| Formula | Space group | System | Method | Remark | Result |
|---|---|---|---|---|---|
| single gas-phase pair of neutral O and Cr atoms | - | zero of energy at infinitely separated atoms, lowest electronic state obtained | scalar-relativistic PBE0 | not checked against measurements | energy relative to the separated atoms at R = 0.125 Å 9509.7 eV; energy relative to the separated atoms at R = 0.15 Å 6928.8 eV; energy relative to the separated atoms at R = 0.2 Å 3973.2 eV; energy relative to the separated atoms at R = 0.25 Å 2458.2 eV; energy relative to the separated atoms at R = 0.3 Å 1623.7 eV; energy relative to the separated atoms at R = 0.35 Å 1132.1 eV |
| Si-Si oxidation in the Si(SiH3)2(OH)-SiH3 silicon cluster model by H2O2(aq) | - | no further explicit waters, etchant at 1 mol/L, one-step oxidation | ωB97M-V/SMD//B3LYP-D4 | this method missed its lab check; a closed shell was kept, though an open one is lower; probably too high, as this functional overestimates saddles with a long O-O bond | gas-phase electronic energy term in the Gibbs free energy barrier ΔG‡ at 25 °C 97.4 kJ mol⁻¹; implicit solvation term in ΔG‡ (25 °C) 10.4 kJ mol⁻¹; zero-point correction to the Gibbs free energy barrier at 25 °C 1.0 kJ mol⁻¹; thermal enthalpy contribution to the Gibbs free energy of activation at 25 °C -0.1 kJ mol⁻¹; entropic contribution (−TΔS‡) to the Gibbs free energy of activation at 25 °C 42.1 kJ mol⁻¹ |
| cubic Ag (metallic silver) | No. 225 | freestanding (100) thin film (t = 3.08 nm), d = 15 ML, current parallel to [011], T = 300 K | RPBE on rescaled r2SCAN geometries | not checked against measurements | width-normalized ballistic conductance 33.9 G₀/nm; conductance per unit cross-section in the ballistic limit 0.832 ×10¹⁵ S/m²; ratio of ballistic conductance per cross-sectional area to that of the bulk 0.960; CRTA conductivity divided by the bulk value at identical τ 0.916 |
| F_O in the TiN(001)/m-HfO2(010)/TiN(001) stack | - | mixed Hf/Ti site (3 Hf, 1 Ti), 2.1 Å from the electrode's outermost plane at interface 1, 9.4×10¹³ cm⁻² | GGA-PBEsol | one site in one model; includes another atom's leaving its site; includes a wider rearrangement of the stack; not checked against measurements | E_f at the electrode's EF (F2 and O2 molecule references) -0.46 eV |
| the gas-phase dissociative ionization e⁻ + CF3OCHF2 → CF3O⁺ (much stretched) + CHF2 + 2 e⁻ | - | parent molecule: difluoromethyl trifluoromethyl ether | ωB97M-V//ωB97X-D3(BJ) | DFT may falsely share the charge between the ion's pieces | thermochemical reaction threshold ΔE(0 K) 17.28 eV |
| gaseous Pt(CO)3(NH3) | - | name: amminetricarbonylplatinum | ωB97M-V//ωB97X-D3(BJ) | - | Pt 5d AO contribution to the ionized MO (vertical ionization) 60 %; N 2p AO contribution to the ionized MO (vertical ionization) 14 %; C 2p AO contribution to the ionized MO (vertical ionization) 8 %; O 2p AO contribution to the ionized MO (vertical ionization) 6 %; Pt 6s AO contribution to the ionized MO (vertical ionization) 4 %; √⟨r²⟩ of the orbital emptied upon vertical ionization 1.6 Å |
| bare Ir(111) | - | ordered monolayer of the phosphonic acid C12H27O3P (R-PO(OH)2 → RPO3H* + ½ H2, R = dodecyl) | r2SCAN+rVV10 on rev-vdW-DF2 geometries | this kind of calculation missed its lab check | surface density that minimises the energy per adsorbed molecule (3.93, 4.49 and 5.24 compared) 3.93 molecules/nm² |
| Si2 adsorbed on the Rh(111) surface | - | - | rev-vdW-DF2 | an adsorbate's atoms are at most weakly bonded to each other; some starts fell apart, so it may be short-lived | smallest bond length between Si of the adsorbate and Rh of the surface 2.31 Å; intramolecular Si–Si bond length of the adsorbed species 2.89 Å |
| bare (0001) face of ruthenium | - | bis(ethylcyclopentadienyl)ruthenium adsorbed on a full inhibitor layer of HCOOH (bound by HCOOH → CHO2* + ½ H2; 7.6 per nm²), less one molecule per cell,, A = 1.57 nm² per cell | transition-state theory on rev-vdW-DF2//r2SCAN+rVV10 | not checked against measurements; with estimated vibrations | Arrhenius activation energy Ea,des for desorption of the intact molecule, T = 250 °C 0.63 eV; log10(k_des/s⁻¹) for molecular desorption at 150 °C 10.8; log10(k_des/s⁻¹) for molecular desorption at 250 °C 12.2 |
| Mn at the Cu Σ11 (332) symmetric tilt GB with [1-10] tilt axis (fcc) | - | solute concentration at the boundary of 1 atom/1.20 nm² | RPBE | only its sign in r2SCAN was checked against measurements | free-surface minus interface segregation energy per solute atom (Rice-Wang, negative = embrittling), with the most stable site on either fracture surface 0.18 eV |
| (Nb_MoV_S) pair in suspended monolayer 2H-MoS2 | - | - | r2SCAN+rVV10 | - | stable charge state at midgap Fermi level -1 e |
| single gas-phase pair of neutral S and Tc atoms | - | lowest electronic state located, positive if the negative end points away from Tc | scalar-relativistic r2SCAN | - | dipole moment at R = 0.25 Å -0.07 D; dipole moment at R = 0.3 Å -0.91 D; dipole moment at R = 0.35 Å -0.44 D; dipole moment at R = 0.4 Å -0.51 D; dipole moment at R = 0.45 Å -0.62 D; dipole moment at R = 0.5 Å -0.44 D |
| dissociative ionization of gaseous AlH2(OH) into AlH(OH) + H⁺ + 2 e⁻ by electron impact | - | - | ωB97M-V//ωB97X-D3(BJ) | not checked against measurements | thermochemical reaction threshold ΔE(0 K) 17.09 eV |
| gaseous InBr2I⁻ | - | doublet, anion of: dibromoiodoindium | ωB97X-D3(BJ) | - | Hirshfeld charge on In 0.17 e; net charge on each Br atom from Hirshfeld population analysis -0.40 e; Hirshfeld charge on I -0.37 e; Hirshfeld spin population on the In atom 0.61; Hirshfeld atomic spin population of each Br 0.12; Hirshfeld spin population on the I atom 0.15 |
| hydroxylated monoclinic HfO2(-111), with 2.3 terminal OH and 2.3 bridging OH per nm² | - | surface Hf atom (bonded to 6 O and H; 1.6 Å below the adsorbate-free surface's top heavy atom) beside the adsorbed product of the step O-Hf(NEtMe)3* → O-HfH(NEtMe)2* + MeN=CHMe (earlier: Hf(NEtMe)4 binds at O-H and loses NEtMe as HNEtMe), coverage 0.76 per nm² | r2SCAN+rVV10 | the product may have lower forms | min. Hf-O bond distance 2.02 Å; maximum Hf–O bond length 2.20 Å; d(Hf–H) 2.03 Å |
| α-Al2O3 | R-3c | interstitial N, charge 0, C1 symmetry | HSE06 at r2SCAN's lattice | - | nitrogen–oxygen bond distance in the defect center 1.308 Å |
| TiO2:Al (rutile, 2 Al_Ti + 1 V_O in 16 f.u.) | - | lowest-energy configuration found, (110) film strained 50% of the way to the RuO2 lattice, space group Cm, ideal rutile axes with a ≤ b | GGA-PBEsol | not checked against measurements; the rutile cell can't hold a distortion that may lower it; for one orientation of the dopants; undoped rutile TiO2 comes out much too soft; includes local shifts around the defects | mean Ti polar displacement ⟨ua⟩ 0.039 Å; mean Ti polar displacement ⟨ub⟩ 0.039 Å; average c-axis polar displacement of titanium atoms 0.077 Å |
| dissociation of adsorbed COOH into CO2* and H* on Si-terminated NiSi2(111) | - | - | rev-vdW-DF2 | - | stretched O-H bond length in the TS geometry (bond breaking) 1.25 Å; ν_imag of the transition state (magnitude, slab frozen) 1297 cm-1; net QTAIM charge on the adsorbate in the transition state -0.92 e; zero-point energy correction to the forward activation energy -0.15 eV |
| HfCl4 + Si2H6 → Hf(SiH3)Cl3 + SiH3Cl (silylation, gas phase) | - | - | PW6B95-D3(BJ)//ωB97X-D3(BJ) | not checked against measurements | enthalpy of the singlet transition state relative to the separated reactants at 298 K 134.6 kJ mol⁻¹ |
| Ag cluster with 6 atoms on Pt(111) | - | most stable isomer not lying flat on the surface | r2SCAN+rVV10 | the program warned about an electronic state | minimum Ag-Ag interatomic distance in the cluster 2.66 Å; shortest bond length to surface Pt 2.68 Å; qB(cluster) 0.94 e; cluster net spin magnetic moment from Hirshfeld analysis 0.0 μ_B; adhesion energy relative to the free cluster frozen in its supported geometry (positive = bound) 9.68 eV |
| gas-phase ion-pair formation e⁻ + TaMeCl3 → TaMeCl2⁺ + Cl⁻ + e⁻ | - | - | CCSD(T)//ωB97X-D3(BJ) | not checked against measurements | thermochemical reaction threshold ΔE(0 K) 8.22 eV |
| amorphous Si3N4 surface with 4.3 NH2 nm⁻² and 4.3 NH nm⁻² | - | reaction Ru(tmm)(CO)3 → Ru(tmm)(CO)2* + CO (Ru(tmm)(CO)3 = tricarbonyl(trimethylenemethane)ruthenium) at a full inhibitor layer of 2,2,6,6-tetramethyl-3,5-heptanedione (enol) (bound by Hthd + NH2* → C11H19O2* + NH3; 1.7 per nm²), less one molecule per cell,, 1.16 nm² periodic slab, gas held at 10 Pa | transition-state theory on rev-vdW-DF2//r2SCAN+rVV10 | not checked against measurements; its edge-sharing tetrahedra may be unusually reactive; one patch of a glass that a learned potential made; the reference layer relaxed to a lower form; the slab has a lower form; with estimated vibrations | Arrhenius activation energy at 250 °C, relative to the adsorbed state 1.85 eV; log10[k(250 °C)/s⁻¹] for the adsorbed precursor state reacting -4.4; log10 of the backward rate constant (s⁻¹) at 250 °C 7.6; Ea for desorption of the gaseous product (Arrhenius, 250 °C) 0.15 eV; log10 k_des (k_des in s⁻¹) for the gaseous product at 250 °C 12.8; log10 of the fraction of impinging molecules that react at 250 °C -17.0 |
| orthorhombic TiSi2 (titanium disilicide) | No. 70 | Mn solute, rich limits from the elemental reference phases or the onset of spontaneous vacancy formation, neglecting secondary compound phases | RPBE on r2SCAN geometries | not checked against measurements | Ti-rich equilibrium activation enthalpy of interstitial diffusion, with its most stable site as the zero of energy 2.18 eV; Si-rich equilibrium activation enthalpy of interstitial diffusion, with its most stable site as the zero of energy 3.20 eV |
| Si(100)-(2×1):H,NH2 (one of each per dimer, NH2 at the same end of every dimer in a row) | - | band of the scissor of NH2 bonded to Si (2 modes per cell) at the reacting site after the step N-H* + HfCl4 → N-HfCl3* + HCl, in-plane cell area of 1.2 nm² | GGA-PBEsol | not checked against measurements; the product may have lower forms; rough, from few k-points | per-cell infrared absorption intensity summed over x and y in the surface plane 6.5 km/mol |
| InGaZnO4 (amorphous, low density, 5.24 g/cm³) | - | O atom (bonded to 2 In, 1 Ga and 1 Zn; 3.88 Å from the defect) at interstitial H (charge +1; as a hydroxyl; nearest metals In at 2.4 Å, In at 2.6 Å, Ga at 2.9 Å, Ga at 3.0 Å and Zn at 3.2 Å) | r²SCAN | such values missed their lab check; a learned potential made the glass | ¹⁷O QCC (C_Q) -2.07 MHz; asymmetry ηQ of the quadrupole coupling tensor 0.19 |
| gas-phase reaction Hf(nPr)(NMe2)3 → HfH(NMe2)3 + propene | - | - | transition-state theory on PBE0-D3(BJ) | not checked against measurements | log10 k∞ (s⁻¹) at 200 °C -2.4; log10 k∞ (s⁻¹) at 300 °C 0.3; log10 k∞ (s⁻¹) at 400 °C 2.2 |
| acac* + HCOOH* → Hacac* + HCOO* on Co(0001) | - | Hacac: acetylacetone (enol), acac: acetylacetonate | rev-vdW-DF2 | - | stretched O-H bond length in the TS geometry (bond breaking) 1.29 Å; dTS(O-H), forming bond 1.16 Å; ν_imag of the transition state (magnitude, slab frozen) 759 cm-1; net QTAIM charge on the adsorbate in the transition state -1.38 e; zero-point energy correction to the forward activation energy -0.13 eV |
| zinc blende indium monophosphide | No. 216 | defect pair of an In-site vacancy and a P-site vacancy, charge -2, atom: In with 3 P at 2.61 to 2.67 Å and 1 In at 3.15 Å, 2.1 Å from the defect | HSE06 ΔSCF on r2SCAN geometries | such values missed their lab check, which had only other elements; one k-point can split like atoms by about 0.3 eV | In 3d BE shift vs. pristine crystal -0.42 eV |
| cyclo[CH(SiCl2)CHCHCHCH] ring adsorbed on Si-terminated PtSi(011) (b < a < c setting) | - | - | rev-vdW-DF2 | - | net Bader charge of the adsorbate -0.86 e; ΔWF on adsorption, 1.58 nm² per adsorbate -0.20 eV; highest harmonic wavenumber of the adsorbate 3103 cm-1 |
| gaseous VI4 | - | name: vanadium tetraiodide | CCSD(T)//ωB97X-D3(BJ) | not checked against measurements; a large triples correction; probably a little low, as the bonds to iodine come out too short | vertical first electron affinity 3.35 eV |
| B4C | Cm | interstitial Zn | r²SCAN | - | dNN(Zn–B) at q = 0 1.93 Å; dNN(Zn–B) at q = -2 1.95 Å |
| wurtzite ZnO | P63mc | Sn on Zn's site next to interstitial H, charge +1, atom: O with 1 H at 0.98 Å and 3 Zn at 2.03 to 2.04 Å, 1.0 Å from the defect | r²SCAN | - | net Bader charge on O in the ground state -1.27 e; defect-induced change in the Bader charge on oxygen 0.00 e |